Compound; Space group; Functional; Result
C17H17N3O4; P1; r²SCAN+rVV10; nearest-neighbour C–C distance 1.37 Å
LaPd5Ge2; Immm; r2SCAN; "NN Pd–Ge separation 2.43 Å; NN La–Ge separation 3.21 Å"
RbKRhCl6; P312; r²SCAN+rVV10; "NN Rh–Cl separation 2.33 Å; NN K–Cl separation 3.06 Å; NN Rb–Cl separation 3.25 Å"
AsSe6IF6; P2/c; r²SCAN+rVV10; "NN As–F separation 1.74 Å; nearest-neighbour Se–Se distance 2.30 Å; NN Se–I separation 2.74 Å"